Simulation summary

GdVO3 [P-1]; r2SCAN+U; shear modulus: 58.5 GPa; Young's modulus: 157 GPa; Poisson ratio: 0.34; density: 6.78 g/cm³; hydrostatic bulk modulus: 159 GPa; universal anisotropy index: 0.65 [experiment: GdVO3 (perovskite, Pnma): density 7.41 g/cm³ (from unit-cell volume)]
Nb4CoNi [P4/mcc]; r²SCAN; shear modulus: 60.2 GPa; Young's modulus: 165 GPa; Poisson ratio: 0.37; density: 8.73 g/cm³; hydrostatic bulk modulus: 205 GPa; universal anisotropy index: 0.84
Ca2Pd7GaP3 [I-4m2]; r²SCAN; shear modulus: 35.2 GPa; Young's modulus: 96.8 GPa; Poisson ratio: 0.38; density: 7.52 g/cm³; hydrostatic bulk modulus: 128 GPa; universal anisotropy index: 0.61
TbNiSi2 [Cmcm]; r²SCAN; shear modulus: 73.9 GPa; Young's modulus: 187 GPa; Poisson ratio: 0.26; density: 7.03 g/cm³; hydrostatic bulk modulus: 132 GPa; universal anisotropy index: 0.26
ScRhSi [P-62m]; r²SCAN; shear modulus: 88.9 GPa; Young's modulus: 226 GPa; Poisson ratio: 0.27; density: 6.21 g/cm³; hydrostatic bulk modulus: 162 GPa; universal anisotropy index: 0.23
CaInF3 [R3m]; r²SCAN; shear modulus: 17.6 GPa; Young's modulus: 45.9 GPa; Poisson ratio: 0.30; density: 4.01 g/cm³; hydrostatic bulk modulus: 31.7 GPa; universal anisotropy index: 1.5
CaLu2O4 [Cmcm]; r²SCAN; shear modulus: 70.0 GPa; Young's modulus: 180 GPa; Poisson ratio: 0.29; density: 8.08 g/cm³; hydrostatic bulk modulus: 142 GPa; universal anisotropy index: 1.3 [experiment: CaLu2O4 (CaFe2O4 type, Pnma): density 8.09 g/cm³ (single crystal, X-ray diffraction)]
Zr3NiRh2 [Cmmm]; r²SCAN; shear modulus: 26.8 GPa; Young's modulus: 76.2 GPa; Poisson ratio: 0.42; density: 8.65 g/cm³; hydrostatic bulk modulus: 165 GPa; universal anisotropy index: 1.2